Simulation summary

| Formula | Space group | Case | Method | Remark | Result |
|---|---|---|---|---|---|
| ordinary Hf–O bond in the vicinity of the interface of amorphous HfO2 on amorphous SiO2 | - | 0.9 Å into the amorphous HfO2 from interface 2, total charge 0, reaction: Hf-O + H2 → Hf-H + H-O | HISS + transition-state theory with a kT/h prefactor | one path at one site in one model; the bonds that change differ from those named; not checked against measurements | log10 of the ZPE-corrected forward rate constant in s⁻¹ at 125 °C -5.6; log10 of the ZPE-corrected forward rate constant in s⁻¹ at 400 °C 2.2; zero-point-corrected log10 of the reverse reaction rate in s⁻¹ at 125 °C 6.9; zero-point-corrected log10 of the reverse reaction rate in s⁻¹ at 400 °C 9.6 |
| an N dangling bond (backed by three Si) near the interface of Si3N4 on Si(111) | - | 5.2 Å into the amorphous Si3N4 from interface 1, total charge 0, reaction: N-H + H′2 → N-H′ + HH′ | r²SCAN+rVV10 + transition-state theory with a kT/h prefactor | one path at one site in one model; not checked against measurements | log10 of the ZPE-corrected forward rate constant in s⁻¹ at 125 °C -4.8; log10 of the ZPE-corrected forward rate constant in s⁻¹ at 400 °C 2.7; zero-point-corrected log10 of the reverse reaction rate in s⁻¹ at 125 °C -4.8; zero-point-corrected log10 of the reverse reaction rate in s⁻¹ at 400 °C 2.7 |
| VC | Fm-3m | O diffusing interstitially, O on the C site with that atom kicked out in the ground state, at the highest saddle point for 3D diffusion, where O has 4 C and 4 V neighbors | r2SCAN | run without spin, though r2SCAN would give the crystal moments | closest O-C contact 1.81 Å; closest O-V contact 1.91 Å; separation of the oxygen atom from the closest ideal O-neighboring carbon lattice site 1.55 Å; oxygen hopping distance 0.95 Å |
| shorted metal-ferroelectric-metal structure of Pca2_1 ZrO2(001) with W(110) as top and bottom electrodes | - | 8 cation planes (abrupt, single domain), bcc tungsten strained to the film, P with respect to cubic fluorite, 1/2 O vacancy and 1/2 N addition per outermost cation at the top interface, P pointing toward the top interface | r²SCAN+rVV10 | not checked against measurements | fraction of the bulk out-of-plane polarization retained at the center of the film 94 % |
| hydroxylated hexagonal La2O3(0001) with a surface OH concentration of 10.0 × 10¹⁴ cm⁻² | - | reaction OH* + NH3 → NH2* + H2O (surface group's replacement), 1.20 nm² surface cell | r²SCAN+rVV10 | the product isn't quite the equation's | La-N bond length of the newly formed bond in the product 2.49 Å; H-O bond length of the newly formed bond in the product 0.96 Å |
| Pca2₁ Hf0.5Zr0.5O2 with 6.25% Al on cation sites, compensated by vacancies on 1.56% of O sites | - | (001) film, +1% biaxial strain, Hf15Zr15Al2O63 SQS cell, homogeneous polarization switching via the tetragonal phase | r2SCAN | not checked against measurements; the tetragonal structure is distorted | energy barrier for polarization reversal 35.9 meV per formula unit; energy offset of the reversed-polarization state from the starting state, without dopant migration 32.4 meV per formula unit; spontaneous polarisation along c, taken as half the switched charge 36.7 μC cm⁻² |
| planar-constrained hexagonal h-ZnO with 25% of the cations replaced by Ca | - | in-plane lattice fixed to that of wurtzite (0001) at +3% biaxial strain, one Zn36Ca12O48 special quasirandom structure | r²SCAN+rVV10 | - | average Bader charge of Zn 1.28 e; average Bader charge of Ca 1.52 e; average Bader charge of O -1.34 e |
| cubic ZnS (F-43m) with I on 1.56% of the S sites (4.0×10²⁰ cm⁻³) | - | periodic array of neutral dopants, at the undoped r2SCAN lattice, no spin-orbit coupling | TASK on r²SCAN geometries | not checked against measurements | calculated energy gap of the pure host crystal 3.822 eV |
| gas-phase reaction Ta(NH2)3F2 + NH3 → Ta(NH2)4F + HF | - | - | ωB97X-D3(BJ) | - | interatomic distance R(Ta-N) of the newly created bond in the first product 2.00 Å; Mayer bond order of the new Ta-N bond in the first product 1.20; q_Ta (Hirshfeld, product 1) 0.77 e; H-F distance (new bond, second product) 0.93 Å; Mayer bond order (MBO) of the newly formed H–F bond in the second product 0.97 |
| (111) face of silicon with every top atom singly terminated by hydrogen and a subsequent HF loading of 1.7 nm⁻² | - | recoil ejection of H from the surface, T = 0 K, cell area A = 1.15 nm², E_recoil = 4.474 eV, outward and ⊥ surface, outermost H bound to 1 surface Si, single trajectory | r²SCAN molecular dynamics | - | restoring force on H at 1.88 fs 2.29 eV/Å; restoring force on H at 4.05 fs 2.80 eV/Å; restoring force on H at 6.83 fs 1.79 eV/Å; restoring force on H at 10.54 fs 0.80 eV/Å; restoring force on H at 16 fs 0.33 eV/Å |
| gaseous WCl2Br3 | - | name: tribromodichlorotungsten | binary-encounter-Bethe (BEB) theory on G0W0 levels//ωB97X-D3(BJ) | not checked against measurements | total EI cross section (70 eV) 24.7 Å²; total EI cross section (100 eV) 23.3 Å²; total EI cross section (200 eV) 17.6 Å²; total EI cross section (500 eV) 9.96 Å²; total EI cross section (1000 eV) 5.94 Å² |
| reaction Al(C2H5)(EtCp)* → Al(EtCp)* + C2H5* on Al-terminated NiAl(100) | - | - | rev-vdW-DF2 | this method missed its lab check; an adsorbate's ring lies on the surface, and has nearly left its metal; the saddle is mainly another motion than the bond's breaking | forward activation barrier from the adsorbed reactant 0.56 eV |
| gas-phase dissociation IrCp(CO)(NCMe) → IrCp(CO) + MeCN | - | NCMe: acetonitrile | r²SCAN-D4//ωB97X-D3(BJ) | not checked against measurements; a ground state's spin is unsure | BDE(0 K) 1.87 eV |
| α-quartz SiO2(10-10) with a vicinal silanol density of 7.6 nm⁻² | - | etch step (*O)3Si(OH) + HF(g) + HF(g) → (*O)2SiF(OH) + *OH + HF(g) (HF breaking the Si-O back bond, with a second HF as the proton's relay), 1.31 nm² surface cell | HSE06-D3(BJ)//r²SCAN+rVV10 with a ωB97M-V cluster correction | not checked against measurements | combined adsorption energy E_ads of both molecules in the pre-reaction complex (negative if favourable) -1.10 eV; E_rxn (non-interacting products minus non-interacting reactants) 1.51 eV; reaction energy before product desorption (relative to isolated reactants) 0.80 eV |
| gaseous TaHCl3 | - | name: trichlorohydridotantalum | G0W0@ωB97X-D3(BJ)//ωB97X-D3(BJ) | not checked against measurements | ionisation energy of occupied level 1, counted from the highest, degenerate levels grouped 7.7 eV; ionisation energy of occupied level 2, counted from the highest, degenerate levels grouped 12.0 eV; ionisation energy of occupied level 3, counted from the highest, degenerate levels grouped 12.1 eV; ionisation energy of occupied level 4, counted from the highest, degenerate levels grouped 12.6 eV; ionisation energy of occupied level 5, counted from the highest, degenerate levels grouped 12.8 eV; ionisation energy of occupied level 6, counted from the highest, degenerate levels grouped 13.2 eV |
| amorphous indium gallium oxide with an atomic In:Ga ratio of 1:2 | - | Ga atom (neighbours O at 1.87, 1.87, 1.87 and 1.99 Å; H at 1.78 Å; nearest metal In at 3.00 Å; 1.78 Å from the defect) at interstitial H (charge -1; as H on metal; nearest metals Ga at 1.8 Å, In at 2.0 Å, In at 2.7 Å, Ga at 3.2 Å and In at 3.4 Å) | HSE06 ΔSCF on r²SCAN geometries | not checked against measurements; a learned potential made the glass; usually not the lowest form at this charge; without the cell's charged background, about 0.2 eV higher per unit of positive charge | Ga 2p chemical shift in binding energy, referenced to the average of all Ga sites in the defect-free film -0.13 eV |
| bare Ag(111) | - | reaction CoCp(CO)2 → Co(C5H5)(CO)* + CO* (dissociative adsorption), 1.15 nm² cell | transition-state theory on rev-vdW-DF2//r²SCAN+rVV10 | r2SCAN+rVV10 missed its lab check on barriers | base-10 logarithm of the rate constant (s⁻¹) at 300 °C, with the adsorbed state as the initial state 6.1; base-10 logarithm of the rate constant (s⁻¹) at 400 °C, with the adsorbed state as the initial state 7.2 |
| pristine (001) facet of m-HfO2 | - | surface Hf atom (bonded to 6 O, and to Cl of the adsorbate; 1.1 Å below the adsorbate-free surface's top heavy atom; one of 2 alike) beside intact adsorbed Si2Cl6, θ = 0.95 nm⁻² | r²SCAN ΔSCF on r²SCAN+rVV10 geometries | its lab check passed, but had no case like this; the surface is metastable, as it has a lower form; at best metastable, as a reacted form is lower; less sure for a transition metal in a compound | Hf 4f7/2 chemical shift referenced to the substrate's own Hf 4f7/2 line 0.23 eV; Hf 4f7/2 initial-state shift vs. the substrate line 0.14 eV; Hf 4f7/2 XPS shift due to final-state effects, measured from the substrate's own peak 0.09 eV |
| gaseous ZnH(OEt) | - | name: ethoxohydridozinc | binary-encounter-Bethe (BEB) theory on G0W0 levels//ωB97X-D3(BJ) | not checked against measurements | total EI cross section (10 eV) 0.0170 Å²; total EI cross section (12 eV) 0.356 Å²; total EI cross section (15 eV) 1.35 Å²; total EI cross section (20 eV) 3.52 Å²; total EI cross section (30 eV) 6.85 Å²; total EI cross section (50 eV) 9.86 Å² |
| Y2Si2O7 (amorphous) | - | reaction Si-O + HF → Si-F + H-O of one molecule with one Si-O bond, one representative site, d(Si–O) = 1.64 Å, ∠Si–O–Si = 134°, attacked Si bound to 4 O, leaving O to 2 Si | r²SCAN+rVV10 | this method missed its lab check on reaction energies; a learned potential made the glass; the search is unsure in glasses with a metal | change in Gibbs free energy on reaction at 1 bar per gaseous species and 25 °C 1.06 eV; change in Gibbs free energy on reaction at 1 bar per gaseous species and 400 °C 1.65 eV; change in Gibbs free energy on reaction at 1 bar per gaseous species and 900 °C 2.41 eV |
| outward migration of nitrogen at W(110) | - | 10.5 N/nm² adlayer (6 per cell), initial state: weakest-bound atom at its most stable site up to 2.15 Å deep, final state: at its most stable surface site, others adsorbed throughout | RPBE + harmonic transition-state theory on rescaled rev-vdW-DF2 geometries and vibrations | not checked against measurements; the saddle leads to a state with another adatom moved | decadic logarithm of the 200 °C rate coefficient in s⁻¹ 0.9; decadic logarithm of the 300 °C rate coefficient in s⁻¹ 3.0; decadic logarithm of the 400 °C rate coefficient in s⁻¹ 4.5 |
| ordered Mg0.5Zn0.5Se | P-4m2 | Ru in an interstitial position, ordered alloy | HSE06 | a lower state may be missing; this method missed its lab check on levels | zero-phonon line for electron capture in charge state +2 1.76 eV; reorganization energy for electron capture by the q = +2 defect 0.57 eV; mean energy of the phonons coupled to electron capture by a center of charge +2 21 meV; lower bound on the HR factor for electron capture at charge +2 27.1; classical ΔE_b for nonradiative electron capture at charge +2 0.63 eV; E_em (radiative e⁻ capture, initial charge +2) 1.19 eV |
| clean AlN(10-10) surface | - | etch step CCl4(g) → CCl3 (on 2 Al) + Cl (on 1 Al), where the CCl3 is held only through its Cl, with no bond from its C to the surface (CCl4 breaking its C-Cl bond), 0.93 nm² surface cell | HSE06-D3(BJ)//r²SCAN+rVV10 | not checked against measurements | reactant adsorption energy (negative if bound) -1.02 eV |
| Mo(110)-(2×1) with 0.5 ML of O in threefold hollow sites | - | O atom (bonded to C and Si, and to Mo of the surface; one of 2 alike) of intact adsorbed Si(OEt)4, θ = 0.89 nm⁻² | r²SCAN ΔSCF on r²SCAN+rVV10 geometries | its lab check passed, but had no case like this; at best metastable, as a reacted form is lower | binding energy of the O 1s photoemission line (zero at the Fermi level, calibrated using one measured line) 532.77 eV |
| amorphous In-Ga-Zn oxide (In:Ga:Zn = 10:1:1) | - | Ga atom (bonded to 5 O at 1.91 to 2.02 Å), defect-free, quenched sample 6 | LAK on r²SCAN geometries | such values missed their lab check; a learned potential made the glass; the sign means little, as η is near 1 | ⁷¹Ga quadrupole coupling C_Q (eQV_zz/h) 19.0 MHz |
| zinc-blende GaAs | - | complex formed by a N-for-As substitution and H in an interstitial position, net magnetization 1 μB (q = 0), 0 μB (q = -1), metastable geometry for q = 0 | DD-r²SCAN | one vibration describes it poorly; from an extrapolated curve; such barriers missed their lab check, and real ones can be far lower | Marcus barrier for electron capture in charge state 0 0.01 eV; classical activation energy for hole capture at charge -1, from the CC diagram 0.00 eV; Marcus-theory energy barrier to hole capture, initial charge -1 0.00 eV |
| NH2/NH-terminated β-Si3N4(0001) (6.0 NH2/nm², 6.0 NH/nm²) | - | etch step (*N)2(*NH)SiCl + HF(g) + H2O(g) → (*N)2SiClF···*NH2 + H2O(g) (HF adding across the Si-N back bond (to *NH), with H2O as the proton's relay), 1.50 nm² surface cell | HSE06-D3(BJ)//r²SCAN+rVV10 with a CCSD(T) cluster correction | not checked against measurements; other bonds change too | E_rxn (non-interacting products minus non-interacting reactants) -0.89 eV |
| As incorporated on the Si sublattice at the NiSi2/3C-SiC coincidence interface (both crystals (111)-oriented and Si-terminated) | - | substitution at the most compressed Si site, coverage one solute per 1.13 nm², 9 and 13 surface cells matched, relative rotation 13.9°, SiC strained 2.9% and 2.9% | r2SCAN | not checked against measurements; an idealized interface, with no sites tried inside the SiC | energy change on moving the solute from a substitutional site in bulk NiSi2 to the segregation site 0.58 eV |
| europium-doped ZrO2, monoclinic P21/c polymorph, 12.5% cation-site substitution, 3.12% of O sites vacant as compensation | - | 0 GPa, Zr28Eu4O62 quasirandom supercell, single configuration | r²SCAN+rVV10 | not checked against measurements | average ion-clamped dielectric constant ε_∞ 4.75 |
| gas-phase addition MoO2Cl2 + SiCl(CH3)3 → MoO(Si(CH3)3(O))Cl3 | - | - | PBE0-D3(BJ)//ωB97X-D3(BJ) | not checked against measurements | enthalpy barrier at 298 K with respect to the free reactants on the singlet potential energy surface 81.5 kJ mol⁻¹ |
| θ-Al2O3 | C2/m | complex formed by a Si-for-Al substitution and H in an interstitial position, charge +1, spin 1/2, on the Al site with 4 O at a mean 1.77 Å, about C1 symmetry, nucleus: Si with 4 O at 1.66 to 1.70 Å, part of the defect, 1.92 Å from the atom with the most spin | DD-PBE0 on HSE06 geometries | this charge is never the stable one | N↑ − N↓ in the atom's Voronoi cell 0.051 electrons |
| α-In2Se3-type single layer of GaInS2Se whose five atomic planes run S, Ga, Se, In, S from the bottom up | - | reversed polarity (4-fold metal at top), cell clamped to the polar one (4-fold metal at bottom) | HSE06 on r²SCAN+rVV10 geometries | not checked against measurements | calculated band gap 1.8 eV |